Calculated properties

According to PBEsol, the (100) surface of AgCuS in Cmcm (5.8 Å film) has an E_vac − E_VBM of 5.4 eV. According to PBE, InLiO2(100) in I41/amd, tetragonal (4.3 Å film) has an E_vac − E_VBM of 5.6 eV. At the optB88-vdW level, Bi3SbSeTe5(010) in Cm, monoclinic (8.6 Å film) shows an E_vac − E_VBM of 4.9 eV. At the WC level, a sheet of Ge4S2SeTe (remark: doubtful) shows an E_vac − E_VBM of 4.3 eV. At the rev-vdW-DF2 level, AgCs2F6Y(110) in Fm-3m, cubic (10.0 Å film) shows an E_vac − E_VBM of 5.9 eV. According to PBEsol, Nb2O5(010) in Pmmn, orthorhombic (6.4 Å film) has an E_vac − E_VBM of 5.8 eV. In experiments on Nb2O5 (phase not stated), the ionisation energy is 7.79 eV. According to PBE, the (001) surface of HfO2 in Pbca (10.2 Å film) has an E_vac − E_VBM of 7.2 eV. At the HSE06 level, a free-standing 2D crystal of Te2W shows an E_vac − E_VBM of 5.0 eV. At the PBE level, 3C-CSi(110) (7.8 Å film, hydrogen-capped) shows an E_vac − E_VBM of 5.1 eV. At the PBE+D3 level, cubic BH4Rb(001) in F-43m, cubic (7.0 Å film) shows an E_vac − E_VBM of 6.6 eV. At the PBE level, a sheet of AuTlI4 in P21/c (1 layer) shows an E_vac − E_VBM of 5.9 eV. According to HSE06@PBE, HfO4Sn(100) in Cmmm, orthorhombic (13.5 Å film) has an E_vac − E_VBM of 8.7 eV.